With DFT-HSE06, we obtain for Pb4SSe2Te [R3m] (+1.5% biaxial strain in the (11-20) plane) a lowest optical-branch frequency at the BZ center (negative for an imaginary mode) of 24.55 cm⁻¹.